Simulation summary

Formula, Space group, Case, Method, Result
ScPdCuNi3, R3m, -, MS2, density of states within about 0.4 eV of the Fermi energy 1.033 states/eV per atom
BaSr2CrF8, P-1, -, HSE06, maximum local spin moment 3.291 μ_B
PtCoO2, R-3m, "Ta substituting for Pt, 1 in 7", r2SCAN, lattice parameter a 2.832 Å; length of lattice vector c 17.91 Å; mean distance between the dopant and its 2 nearest neighbours 1.978 Å; volume change per atom 1.383 %
Ca2Ni4PAs3, P-4m2, "S substituting for P, 1 in 4", SG4, ΔE_sub 0.06 eV